| Crystal | Symmetry | Theory | V/N [A^3/atom] |
|---|---|---|---|
| MnPtAlSn | F-43m | PET-OMat-S (machine-learned potential) | 17.5 |